Computed values

Formula; Functional; Mean atomic volume [Å³/atom]
3R-CuYO2; r2SCAN; 15.3